First-principles data

We ran r2SCAN+rVV10 shifted to the HSE06 gap on AsS5F (P1) and found that its calculated energy difference ΔE (absorption onset minus band gap) is 0.62 eV, its E_onset (direct absorption, α = 10/μm) is 3.07 eV, its α at 589 nm (direct transitions only) is 0.00 per μm and its ideal solar conversion efficiency of a 0.5 micron thick PV cell without phonon-assisted absorption is 10.5 %. We ran r2SCAN+U on ZnCr2O(PO4)2 (Pnma, #62) and found that its B0 is 97 GPa. When SrNp4O12 (C2/m) is calculated with r²SCAN, the D(EF) with spin-orbit interaction is 0.11 per eV per atom. When Rb3Ru2Cl9 (P63/mmc, #194) is calculated with r2SCAN+rVV10, the volume is 25.4 Å3/atom.